OZr3, thin film exposing the (11-20) face, about 11 Å thick, with tin in place of the outermost zirconium; MVS; near-Fermi-level density of states (DOS, window half-width ≈ 0.2 eV): 0.511 states/eV per atom
Cs4O4Ru (space group C2/m); r2SCAN+rVV10 (remark: doubtful); hole effective mass (harmonic mean over directions): 3.924 m0
N2Ru (space group Pnnm); r2SCAN+SOC; near-Fermi-level density of states (DOS, window half-width ≈ 0.2 eV): 0.343 states/eV per atom
Gd2AgZn (space group P4/mmm), (110) surface, 7.6 Å film; PBEsol+U+SOC; work function Φ: 3.4 eV
Ag7Cu3 (space group Amm2), (010) facet, 4.0 Å slab; PBEsol; work function Φ: 4.6 eV
F2MgMnO8P2V (space group P-1), neutral native vanadium interstitial, vs. pure elements, 30 atoms/cell; WC (remark: doubtful: it includes the strain energy of another functional's geometry); E_form: -1.1 eV
ordered Sc2Te2.75Se0.25 (space group C2); HSE06; crystallographic density D_x: 5.166 g/cm^3; average nearest-neighbor distance: 2.854 Å; lattice constant a: 11.55 Å; unit-cell parameter b: 8.306 Å; c-axis length: 13.63 Å; conventional unit cell angle β: 115.0 deg
LuO8Ta2Y (space group I-4); MACE-MPA-0 (machine-learned potential); formation enthalpy: -3.4 eV/atom
Ba2Mg4Sn3Bi (space group P-4m2), neutral Mg vacancy (site 2 of 3), 30-atom cell, from the pure elements; MACE-MPA-0 (machine-learned potential); E_form: 1.4 eV
ordered MgIn1.5Ga0.5O4 (space group R-3m), neutral Mg_In, periodic cell with 56 atoms; HSE06; calculated largest energy gap near the Fermi level: 3.374 eV; calculated energy gap between occupied and unoccupied states: 0.054 eV; net magnetic moment of the simulation cell (spin only): 1 Bohr magnetons; largest on-site spin moment: 0.117 Bohr magnetons
Si4CSn2Ge (space group Cm); HSE06; formation enthalpy: 0.5 eV/atom
BeP2Rb4, thin film exposing the (11-20) face, thickness t ≈ 9 Å (ordered-cell indices), Sn substitution at the outermost Be sites; PBEsol; average nearest-neighbor distance: 2.875 Å; vertical distance between the top and bottom atoms: 7.988 Å; distance from a substituted site to the nearest host atom in the film: 2.510 Å
AuCaLaSn (space group F-43m), Pb_Sn, 1 out of 8; SCAN+rVV10 (remark: doubtful: it includes the strain energy of another functional's geometry); energy of substitution: 0.0 eV
AlIrRuTi (space group F-43m), (110) facet, 10.7 Å slab; HSE06; calculated E_g: 0.0 eV
AgAlScZn (space group F-43m); r2SCAN+SOC; near-Fermi-level density of states (DOS, window half-width ≈ 0.2 eV): 0.283 states/eV per atom; ⟨v_F⟩: 8.483 10⁵ m/s
GeSiSn (space group I-4m2); HSE06; calculated largest energy gap near the Fermi level: 0.749 eV; calculated energy gap between occupied and unoccupied states: 0.749 eV
orthorhombic BaSi2 (space group Pnma), Mn substituting for Si (site 2 of 3), 1 in 16; HSE06; calculated largest energy gap near the Fermi level: 0.562 eV; calculated energy gap between occupied and unoccupied states: 0.562 eV; net magnetic moment of the simulation cell (spin only): 5 Bohr magnetons; largest on-site spin moment: 4.370 Bohr magnetons; vs experiment: undoped BaSi2 (Pnma): band gap 1.3 eV
CsK2Br3 (space group P-3m1), Se substituting for Br (next to 6 K), 1 in 12; mTASK; calculated largest energy gap near the Fermi level: 5.340 eV; calculated energy gap between occupied and unoccupied states: 1.918 eV
CN2Ti3 (space group P4/nmm), (001) facet, 12.7 Å slab; r²SCAN; work function Φ: 3.9 eV
PtTe2 (space group P63mc); r2SCAN+D3(BJ); lattice constant a: 3.996 Å; c-axis length: 11.37 Å; crystallographic density D_x: 9.507 g/cm^3; average nearest-neighbor distance: 2.690 Å; average interlayer distance d: 5.686 Å; vs experiment: PtTe2 (moncheite, P-3m1): density 10.16 g/cm³
As7Cu9La2Mn3 (space group P-6), Gd_La (18-fold site), 1 out of 4; PBEsol+DMFT (remark: not the ground state); max. long-lived d moment (PM state): 3.637 Bohr magnetons; largest instantaneous d-shell moment m_inst: 3.758 Bohr magnetons
K2S4SbY (space group P2/m), neutral Sb_S (next to 2 Sb and 1 Y), periodic cell with 32 atoms; r²SCAN; average outward displacement of the defect's nearest neighbors: 0.006 Å; largest displacement of a host atom: 0.248 Å
SrCuBiSe3 (space group P21/m), (010) surface, 8.2 Å film; r²SCAN; IP: 4.6 eV
ordered In0.125Ga0.375Al0.5Se (space group P3m1); HSE06+D3(BJ); calculated largest energy gap near the Fermi level: 1.306 eV; calculated energy gap between occupied and unoccupied states: 1.306 eV